DFT results

HfO2:Tb (Pca2₁, 6.25% cation-site substitution, 1.56% of O sites vacant for charge balance), unstressed, one Hf30Tb2O63 special quasi-random structure, single-domain, long axis labelled 1, positive 3 along the polarization relative to the fluorite parent phase by r2SCAN+rVV10 (remark: not checked against measurements) => elastic constant C11 386 GPa, elastic constant C22 394 GPa, elastic constant C33 388 GPa, elastic constant C23 129 GPa, elastic constant C13 118 GPa, elastic constant C12 152 GPa
polar orthorhombic (Pca21) ZrO2 with Ca on 3.12% of the cation sites and W on 3.12% of the cation sites, stress-free, one quasi-random Zr30CaWO64 cell, single domain, axis 1 the long one and 3 along the polarization as counted from fluorite by r2SCAN (remark: not checked against measurements) => elastic constant C11 309 GPa, elastic constant C22 369 GPa, elastic constant C33 362 GPa, elastic constant C23 118 GPa, elastic constant C13 86 GPa, elastic constant C12 116 GPa
wurtzite GaN with Ca on 25% of the cation sites and Nb on 12.5% of the cation sites, stress-free, one quasi-random Ga30Ca12Nb6N48 cell, single domain by r2SCAN+rVV10 (remark: not checked against measurements) => elastic constant C11 207 GPa, elastic constant C12 100 GPa, elastic constant C13 87 GPa, elastic constant C33 156 GPa, elastic constant C44 42 GPa
wurtzite GaN with P on 2.08% of the anion sites, stress-free, Ga48PN47 cell, single domain by PBEsol (remark: not checked against measurements) => elastic constant C11 336 GPa, elastic constant C12 125 GPa, elastic constant C13 91 GPa, elastic constant C33 374 GPa, elastic constant C44 89 GPa
polar orthorhombic (Pca21) ZrO2 with Y on 6.25% of the cation sites and Mo on 3.12% of the cation sites, stress-free, one quasi-random Zr29Y2MoO64 cell, single domain, axis 1 the long one and 3 along the polarization as counted from fluorite by r2SCAN (remark: not checked against measurements) => elastic constant C11 292 GPa, elastic constant C22 358 GPa, elastic constant C33 358 GPa, elastic constant C23 111 GPa, elastic constant C13 79 GPa, elastic constant C12 104 GPa
polar orthorhombic (Pca21) HfO2 with Y on 12.5% of the cation sites and compensating vacancies on 3.12% of the O sites, (001) film at -2% biaxial strain, one quasi-random Hf28Y4O62 cell, single domain, axis 1 the long one and 3 along the polarization as counted from fluorite by LDA (remark: not checked against measurements) => elastic constant C11 414 GPa, elastic constant C22 410 GPa, elastic constant C33 437 GPa, elastic constant C23 163 GPa, elastic constant C13 155 GPa, elastic constant C12 207 GPa
Si- and Sn-codoped o-ZrO2 (Pca2₁), Si at 3.12% and Sn at 3.12% of the cation sublattice, unstressed, one Zr30SiSnO64 special quasi-random structure, single-domain, long axis labelled 1, positive 3 along the polarization relative to the fluorite parent phase by r2SCAN (remark: not checked against measurements) => elastic constant C11 283 GPa, elastic constant C22 367 GPa, elastic constant C33 370 GPa, elastic constant C23 124 GPa, elastic constant C13 80 GPa, elastic constant C12 108 GPa
polar orthorhombic (Pca21) ZrO2 with N on 3.12% of the anion sites and Cl on 3.12% of the anion sites, fully relaxed (zero stress), Zr32O60N2Cl2 supercell, single ferroelectric domain, Voigt axes 1 ∥ long lattice vector and 3 ∥ P counted from fluorite by PBEsol (remark: not checked against measurements) => elastic constant C11 354 GPa, elastic constant C22 352 GPa, elastic constant C33 349 GPa, elastic constant C23 121 GPa, elastic constant C13 103 GPa, elastic constant C12 140 GPa
Sc- and Mo-codoped o-HfO2 (Pca2₁), Sc at 6.25% and Mo at 3.12% of the cation sublattice, unstressed, one Hf29Sc2MoO64 special quasi-random structure, single-domain, long axis labelled 1, positive 3 along the polarization relative to the fluorite parent phase by HSE06 (remark: not checked against measurements) => elastic constant C11 325 GPa, elastic constant C22 400 GPa, elastic constant C33 398 GPa, elastic constant C23 122 GPa, elastic constant C13 85 GPa, elastic constant C12 118 GPa
w-ZnS:Mg with Mg at 16.7% of cation sites, σ = 0, monodomain, single SQS configuration, Zn40Mg8S48 by PBEsol (remark: not checked against measurements) => elastic constant C11 116 GPa, elastic constant C12 58 GPa, elastic constant C13 47 GPa, elastic constant C33 134 GPa, elastic constant C44 26 GPa
Pca21 HfO2 with S replacing 3.12% of the anions, fully relaxed (zero stress), Hf32O62S2 supercell, single ferroelectric domain, Voigt axes 1 ∥ long lattice vector and 3 ∥ P counted from fluorite by HSE06 (remark: not checked against measurements) => elastic constant C11 375 GPa, elastic constant C22 389 GPa, elastic constant C33 375 GPa, elastic constant C23 127 GPa, elastic constant C13 103 GPa, elastic constant C12 149 GPa
wurtzite ZnS with Ca on 4.17% of the cation sites, stress-free, one quasi-random Zn46Ca2S48 cell, single domain by r2SCAN+rVV10 (remark: not checked against measurements) => elastic constant C11 121 GPa, elastic constant C12 61 GPa, elastic constant C13 51 GPa, elastic constant C33 136 GPa, elastic constant C44 26 GPa